anatase-type TiO₂–ZrO₂ superlattice with (100) stacking, 3 + 1 cation planes per period, cell relaxed to zero stress, P21/m; r²SCAN+rVV10 (remark: not checked against measurements); share of O in the valence band edge 0.97; share of Ti in the conduction band edge 0.96